First-principles data

Pr2Pt3Ga5 [No. 72] | r2SCAN meta-GGA | energy of formation: -1.0 eV per atom
YCoB4 [No. 55] | r2SCAN meta-GGA | energy of formation: -0.6 eV per atom
TbThNi2 [No. 38] | r2SCAN meta-GGA | energy of formation: -0.4 eV per atom
Te2SO7 [No. 31] | r2SCAN+D4 | energy of formation: -1.3 eV per atom
CdZn4Se4S [Imm2] | r2SCAN+rVV10 | energy of formation: -0.8 eV per atom
Bi16AlO18(SO3)7F [No. 1], without spin polarization | HSE06 hybrid DFT | energy of formation: -1.3 eV per atom
SrIn2S4 [Imma] | r2SCAN meta-GGA | energy of formation: -1.2 eV per atom
La2IrO6 [No. 14] | GGA-PBEsol | energy of formation: -2.3 eV per atom